Calculated properties

Calculations on triclinic CaGe2O5 with GW (G0W0@HSE06) yield a computed lowest direct band-gap energy E_dir of 5.716 eV.

With r²SCAN, we obtain for ordered Ga0.625Al0.375Sb (Amm2) a computed lowest direct band-gap energy E_dir of 0.877 eV.